crystal; symmetry; case; theory; remark; result
Q³ α-cristobalite SiO2(101) surface (4.9 SiOH nm⁻²); -; band of the O-H stretch of weakly hydrogen-bonded OH bonded to Si (one mode per cell) at the reacting site after the step O-H* + HfCp(NMe2)3 → O-Hf(C5H5)(NMe2)2* + HNMe2, 1.6 nm² surface cell; rev-vdW-DF2; "such values missed their lab check in r2SCAN+rVV10; the product may have lower forms"; harm. freq. 3572 cm^-1
4H-SiC; P6_3mc, hexagonal; H_i-N_C complex, 4H polytype, charge 0, Cs symmetry, local vibrational mode: the highest of 4; r2SCAN; -; "harm. freq. 1747 cm^-1; harmonic frequency with the defect's H replaced by D 1257 cm^-1"
monoclinic HfO2; P21/c; Ba on Hf's site next to C on O's site, charge +2, at a 3-fold site of O, C1 symmetry, local vibrational mode: the 3rd highest of 3; RPBE at r²SCAN's lattice; "its lab check passed, but had no case like this; the structure may be metastable in r2SCAN; may lie within the host's longitudinal optical band"; harm. freq. 835 cm^-1
hydrogen-terminated silicon (100)-(2×1) with one hydrogen atom at each end of every dimer; -; "band of the N-C stretch of CH2 bonded to C and N (mixed with the N-C stretch of CH3 bonded to N; skeletal bend at Hf bonded to three N and Si; the higher in wavenumber of 2 such; 3 modes per cell) at the reacting site after the step Si-H* + Hf(NEtMe)4 → Si-Hf(NEtMe)3* + HNEtMe, 1.2 nm² surface cell"; r²SCAN+rVV10; the product may have lower forms; intensity-weighted centroid of the harmonic frequencies 1182 cm^-1
β-Si3N4(0001) covered with NH2 (6.0 nm⁻²) and NH (6.0 nm⁻²); -; band of the symmetric N-H stretch of weakly hydrogen-bonded NH2 bonded to Si (2 modes per cell) at the reacting site before the step N-H* + SiMe3Cl → N-SiMe3* + HCl, 1.5 nm² surface cell; r²SCAN+rVV10; such values missed their lab check in r2SCAN+rVV10; "intensity-weighted centroid of the harmonic frequencies 3498 cm^-1; harmonic vibrational frequency upon H-to-D isotopic substitution 2529 cm^-1"
alpha-Al2O3; R-3c, rhombohedral; O_i defect, charge +1, C1 symmetry, local vibrational mode: the only one, mainly a stretch of O-O; RPBE at r²SCAN's lattice; its lab check passed, but had no case like this; harm. freq. 1065 cm^-1
hydrogen-terminated germanium (100)-(2×1) with one hydrogen atom at each end of every dimer; -; "band of the umbrella of CH3 bonded to C (mixed with the wag of CH2 bonded to C and N; 3 modes per cell) at the reacting site after the step Ge-H* + Hf(NEtMe)4 → Ge-Hf(NEtMe)3* + HNEtMe, 1.3 nm² surface cell"; r²SCAN+rVV10; the product may have lower forms; intensity-weighted centroid of the harmonic frequencies 1395 cm^-1